Simulation summary

Calculations on a (010)-oriented surface of orthorhombic TiCoAl (space group Cmcm) (10.4 Å film) with HSE12 yield a calculated E_g of 0.00 eV. With HISS, we obtain for monoclinic calcium diselenite (space group C2/c) a calculated E_g of 5.73 eV. Calculations on orthorhombic Cu3Al (space group Immm) with HSE06 hybrid DFT yield a calculated E_g of 0.00 eV. With DFT-LDA, we obtain for a (010)-oriented surface of orthorhombic sodium ozonide (space group Imm2) (13.5 Å film) a calculated E_g of 0.00 eV. With HSE06 hybrid DFT, we obtain for the (010) surface of La3Co2Ge4 (space group C2/m) (8.3 Å film) a calculated E_g of 0.00 eV. Calculations on a (11-20)-oriented surface of hexagonal BaGaAl (space group P-6m2) (13.3 Å film) with HSE06 hybrid DFT yield a calculated E_g of 0.00 eV. Calculations on a (100)-oriented surface of tetragonal MgZr3N4 (space group I4/mmm) (9.0 Å film) with HSE06 hybrid DFT yield a calculated E_g of 0.00 eV. Calculations on a 2D slab of trigonal ScTeI (space group P3m1) (4 layers) with rVV10 (remark: doubtful: the gap is so narrow that the bands may be crossed or inverted) yield a calculated E_g of 0.02 eV. Calculations on a (100)-oriented surface of orthorhombic BeHg2Te3 (space group Cmc21) (6.5 Å film) with HISS yield a calculated E_g of 2.34 eV. With HISS, we obtain for a 2D slab of monoclinic HfTaS2Se2 (space group C2/m) (1 layer) a calculated E_g of 0.00 eV. Calculations on a (100)-oriented surface of orthorhombic Nb2Pd (space group Fmmm) (9.0 Å film) with HISS+SOC yield a calculated E_g of 0.00 eV. Calculations on a (010)-oriented surface of orthorhombic Cd3STe2 (space group Imm2) (13.3 Å film) with HISS+SOC yield a calculated E_g of 2.06 eV. With HISS, we obtain for a (11-20)-oriented surface of trigonal KNaTeBr6 (space group P312) (11.0 Å film) a calculated E_g of 2.23 eV. Calculations on the (10-10) surface of La3FeAl3Si2 (space group P-62m) (12.2 Å film) with r²SCAN+rVV10 yield a calculated E_g of 0.00 eV. Calculations on Ta2W2C3Si (space group C2/m) with DFT-LDA yield a calculated E_g of 0.00 eV. Calculations on orthorhombic VMoSi2Ge2 (space group Aem2) with rSCAN yield a calculated E_g of 0.00 eV.